Computed values

Compound	Symmetry	Theory	Remark	Result
tetragonal ordered Cd0.6Zn0.4Se0.2Te0.8	I-4m2	r2SCAN	-	mean atomic volume 31.1 Å^3/atom
rhombohedral CaAl4As4Se	R3m	GW (G0W0 from r2SCAN)	-	calculated bandgap 2.21 eV
monoclinic NbWTe4	Cm	rVV10	-	mean atomic volume 27.2 Å^3/atom
Zr2Ge	P4/nmm	LDA	without LO-TO splitting	ω_max(Γ) 253 cm⁻¹